With MACE-MPA-0 (machine-learned potential), we obtain for the point defect V_O^{×} in gahnite (Al2ZnO4) (28-atom cell, from the pure elements) a formation enthalpy of 6.31 eV.
Calculations on the point defect As_Sb^{×} in ordered In0.5Ga0.5As0.5Sb0.5 (No. 160) (28-atom cell, from the pure elements) with DFT (PBE) yield a formation enthalpy of -0.46 eV.
With DFT (PBE), we obtain for the point defect V_S^{×} in MoSSe (No. 187) (24-atom cell, from the pure elements) (remark: doubtful: it includes the strain energy of another functional's geometry) a formation enthalpy of 3.29 eV.
With SevenNet-0 (machine-learned potential), we obtain for a neutral Si vacancy (site 2 of 2) in SnGeSi2O8 (Pm) (48-atom cell, from the pure elements) a formation enthalpy of 13.70 eV.
Calculations on the point defect H_i^{×} in GeSi2N4 (No. 74) (28-atom cell, from the pure elements) with PET-OMat-S+D3(BJ) (machine-learned potential) yield a formation enthalpy of 1.38 eV.
Calculations on the point defect C_i^{×} in A15 AuZr3 (32-atom cell, Zr-rich) with DFT (PBE) yield a formation enthalpy of 1.20 eV.
Calculations on a neutral In vacancy (site 1 of 4) in In4Ga2P3As3 (P1) (24-atom cell, from the pure elements) with DFT (PBEsol) (remark: doubtful) yield a formation enthalpy of 3.42 eV.
Calculations on a neutral Se vacancy in Ge3SSeTe (P3m1) (24-atom cell, from the pure elements) with DFT (PBE) (remark: doubtful: it includes the strain energy of another functional's geometry) yield a formation enthalpy of 1.77 eV.
With PBE+D3(BJ), we obtain for a neutral Al-on-Ga antisite in AlGaN2 (P3m1) (36-atom cell, from the pure elements) (remark: doubtful: it includes the strain energy of another functional's geometry) a formation enthalpy of -1.97 eV.
Calculations on the point defect Ir_i^{×} in fcc Ir (27-atom cell, from the pure elements) with DFT (PBE) yield a formation enthalpy of 10.86 eV.
Calculations on the point defect V_Pt^{×} in β-AlPt (32-atom cell, Pt-rich) with PET-OMAD-S (machine-learned potential) yield a formation enthalpy of 1.23 eV.
With RPBE, we obtain for the point defect V_Al^{×} (next to 2 Co) in Al4CoLa (No. 51) (24-atom cell, from the pure elements) (remark: doubtful: it includes the strain energy of another functional's geometry) a formation enthalpy of 1.95 eV.
With DFT-LDA, we obtain for the point defect H_i^{×} in C15 V2Zr (24-atom cell, V-rich) (remark: doubtful: it includes the strain energy of another functional's geometry) a formation enthalpy of -1.15 eV.
With SevenNet-l3i5 (machine-learned potential), we obtain for the point defect V_Ti^{×} in TiTaB4 (No. 191) (24-atom cell, from the pure elements) a formation enthalpy of 3.71 eV.
Calculations on the point defect V_Cl^{×} in hexagonal LaCl3 (No. 176) (24-atom cell, La-rich) with DFT (PBE) yield a formation enthalpy of 0.43 eV.
Calculations on the point defect Al_P^{×} (site 2 of 2) in Al6P2AsSb3 (No. 25) (24-atom cell, from the pure elements) with MACE-MPA-0 (machine-learned potential) yield a formation enthalpy of 2.65 eV.
Calculations on the point defect V_N^{×} (next to 6 Nb) in Nb2TaN3 (No. 187) (24-atom cell, from the pure elements) with DFT (PBE) (remark: doubtful: it includes the strain energy of another functional's geometry) yield a formation enthalpy of 4.78 eV.
With PET-MAD-S 1.6 (machine-learned potential), we obtain for the point defect Ta_Ge^{×} in TaGe2 (No. 153) (27-atom cell, Ge-rich) a formation enthalpy of 1.59 eV.
With PBE+D4, we obtain for a neutral Bi interstitial in Cs2NaBiF6 (P4/mmm) (30-atom cell, from the pure elements) (remark: doubtful: it includes the strain energy of another functional's geometry) a formation enthalpy of 5.32 eV.
With PET-OMAD-S (machine-learned potential), we obtain for the point defect Re_i^{×} in hcp Re (48-atom cell, from the pure elements) a formation enthalpy of 7.59 eV.
Calculations on the point defect V_H^{×} in Sr2AsH (No. 123) (32-atom cell, from the pure elements) with SevenNet-0 (machine-learned potential) yield a formation enthalpy of 0.84 eV.
With PET-OMat-S+D3(BJ) (machine-learned potential), we obtain for a neutral Te-on-Sb antisite in Sb2Te3 (R-3m) (under -1% of biaxial strain in the (0001) plane, 35-atom cell, Sb-rich) a formation enthalpy of 0.92 eV.
With rev-vdW-DF2, we obtain for the point defect Al_i^{×} in Al2Zr4CN (No. 164) (32-atom cell, from the pure elements) (remark: doubtful: it includes the strain energy of another functional's geometry) a formation enthalpy of -0.25 eV.
Calculations on the point defect V_Al^{×} in 2H-AlN (36-atom cell, Al-rich) with optB88-vdW (remark: doubtful: it includes the strain energy of another functional's geometry) yield a formation enthalpy of 9.46 eV.
Calculations on the point defect Cu_i^{×} in beta-cristobalite SiO2 (No. 122) (under +1% of biaxial strain in the (001) plane, 24-atom cell, O-rich) with DFT (PBEsol) (remark: doubtful: it includes the strain energy of another functional's geometry) yield a formation enthalpy of 4.00 eV.
With DFT (PBEsol), we obtain for the point defect Ge_Si^{×} (site 2 of 7) in Ge5Si7 (No. 156) (36-atom cell, Ge-rich) a formation enthalpy of 0.06 eV.
With DFT-LDA, we obtain for the point defect Se_S^{×} in ordered MoS0.25SeTe0.75 (No. 156) (48-atom cell, from the pure elements) (remark: doubtful: it includes the strain energy of another functional's geometry) a formation enthalpy of 0.44 eV.
With vdW-DF, we obtain for a neutral P vacancy in LiBeP (P4/nmm) (48-atom cell, from the pure elements) (remark: doubtful: it includes the strain energy of another functional's geometry) a formation enthalpy of 3.79 eV.
Calculations on the point defect Sc_Ta^{×} in TaScB4 (No. 47) (under -1.5% of biaxial strain in the (001) plane ({10-10} on the underlying hexagonal axes), 24-atom cell, from the pure elements) with DFT (PBEsol) (remark: doubtful: it includes the strain energy of another functional's geometry) yield a formation enthalpy of -0.08 eV.
Calculations on a neutral Cu vacancy in YCu3Te3 (R-3) (28-atom cell, from the pure elements) with DFT (r2SCAN) (remark: doubtful: it includes the strain energy of another functional's geometry) yield a formation enthalpy of -0.23 eV.
Calculations on the point defect V_Zr^{×} (site 1 of 2) in Sn2Zr3Ca3C2 (No. 115) (30-atom cell, from the pure elements) with DFT (PBE) (remark: doubtful: it includes the strain energy of another functional's geometry) yield a formation enthalpy of 1.37 eV.
Calculations on the point defect V_Li^{×} in BeLiAs (No. 129) (48-atom cell, from the pure elements) with DFT (r2SCAN) (remark: doubtful: it includes the strain energy of another functional's geometry) yield a formation enthalpy of 1.62 eV.